Calculations on the interstitial-type Frank partial dislocation in cubic C [Fd-3m] (Burgers vector 1/3⟨111⟩, line along ⟨110⟩, fault plane (111), core structure: 5/7 ring, with every atom fourfold, dipole array with cores 13 Å apart) with r2SCAN (remark: not checked against measurements) yield a shortest C-C bond (at the core) of 1.44 Å and a longest C-C bond (at the core) of 1.80 Å.